Simulation summary

- baddeleyite-type HfO2, F_{i}-H_{i} complex, total magnetization (μB): 1 for q = +1, 0 for q = 0: DD-r2SCAN (remark: the host also self-traps holes; from an extrapolated curve; such barriers missed their lab check, and real ones can be far lower) ΔEb for hole capture, q = 0 (classical, from potential energy curves along the configuration coordinate) 0.00 eV, activation barrier for capture of a hole at charge 0, Marcus model 0.01 eV